Calculated properties

At the r2SCAN meta-GGA level, near-interface oxygen vacancy in a-ZrO2/a-Al2O3 (3.1 Å into the amorphous Al2O3 from interface 2, at a site bonded to 3 Al) (remark: one site in one model; a metastable level in HSE06; the defect moves or rebonds away from this site; not converged with the cell's size; a lower structure may be missing; the same calculation in HSE06 missed its lab check) shows an ε(+2/+1) − E_VBM, a-ZrO2 of 3.97 eV.

At the ωB97M-V without VV10//ωB97X-D3(BJ) level, gaseous IrCl3(OH) (name: trichloro(hydroxo)iridium) (remark: not checked against measurements) shows an average static electronic dipole polarizability of 15.0 Å^3.

At the scalar-relativistic ωB97M-V level, an isolated H⁰–Rb⁰ atom pair (lowest electronic state found, classical scattering by the repulsive part of the potential, by centre-of-mass energy) (remark: not checked against measurements) shows a momentum transfer cross-section σmt at a collision energy of 100 eV of 1.08 Å², a momentum transfer cross-section σmt at a collision energy of 300 eV of 0.457 Å², a momentum transfer cross-section σmt at a collision energy of 1000 eV of 0.151 Å² and a momentum transfer cross-section σmt at a collision energy of 3000 eV of 0.0479 Å².

At the r²SCAN+rVV10 level, a free-standing (0001) film of 6 cation layers cut from α (corundum, R-3c) Ga2O3 (indexed on a 5.0 × 5.0 × 13.4 Å cell, with 2 H2O taken up on each face per 22 Å² cell) (remark: not checked against measurements) shows a ⟨dM–O⟩ for surface μ_3-O of 1.89 angstrom, an average Bader charge of surface O_3c of -1.30 e, an average M–OH bond length for surface OH coordinated to 1 cation of 1.83 angstrom, an avg. OH Bader charge (at the surface, bound to 1 cation) of -0.65 e, a mean metal–ligand bond length of surface OH species attached to 3 metal centres of 2.03 angstrom and an average Bader charge per surface OH group with 3 cation neighbors of -0.66 e.